Computed values

r²SCAN (on a learned potential's structures, which DFT didn't relax again where its forces were small, with any size correction from that potential's own relaxations) predicts that CeTh₃O₈ (Pm-3m) (ion: Cu, by: interstitial, directions: 1) (remark: here with no correction for the supercell's size) has an E_m (Cu_i, lowest-barrier path) of 1.80 eV.
r²SCAN (on a learned potential's structures, which DFT didn't relax again where its forces were small, with any size correction from that potential's own relaxations) gives SmPaO4 (Fd-3m) (ion: Cu, by: interstitial, directions: 1) an E_m (Cu_i, lowest-barrier path) of 2.73 eV.